## titanium in P63/mmc, No. 194, Pb substituting for Ti at the unstable stacking fault for 1/3[-12-10] slip on (10-10)
RPBE on r²SCAN geometries results
remark: not checked against measurements
E_seg at the site nearest the fault plane, negative for binding: -0.197 eV
E_seg at the most stable site near the fault, negative for binding: -0.359 eV

## substitutional Rh at the Ni site 1.4 Å below the Al-terminated NiAl(100) surface
rev-vdW-DF2 results
remark: this method missed its lab check on pure metals
solute segregation energy (zero at the corresponding site 4.3 Å deep, negative where this site is more stable): -0.07 eV

## gold in Fm-3m, No. 225, Hf substituting for Au at the (111) coherent twin boundary
PBEsol on rescaled r²SCAN geometries (VASP) results
remark: not checked against measurements
E_seg at the site nearest the fault plane, negative for binding: 0.042 eV
E_seg at the most stable site near the fault, negative for binding: -0.005 eV

## Ta substituting for one Ti atom 0.2 Å below the (100) surface of TiN
BEEF-vdW on rescaled rev-vdW-DF2 geometries results
remark: the same calculation in rev-vdW-DF2 missed its lab check on pure metals; reference state: run without spin, though it may be magnetic
solute segregation energy (zero at the corresponding site 4.2 Å deep, negative where this site is more stable): -0.24 eV